## Zr2BS (R-3m), spin-orbit: if heavy
linear response in r2SCAN results
λep: 0.36

## LiBeSc₂Ti₄N₇ (R3m)
linear response in r2SCAN results
λep: 0.72

## HfTa₃Nb₄ (Im3̄m)
linear response in r2SCAN results
λep: 1.53

## MoGe (P2₁3), spin-orbit: if heavy
linear response in r2SCAN results
λep: 1.05

## V6GaAs (F4132)
linear response in r2SCAN results
λep: 1.22

## Zr₆N₅ (C2/m)
linear response in r2SCAN results
λep: 0.58

## TiVAl₄B₁₂ (P6mm)
linear response in r2SCAN results
λep: 0.57

## Tb₂ScSe₃ (P3̄m1)
linear response in r2SCAN results
λep: 0.99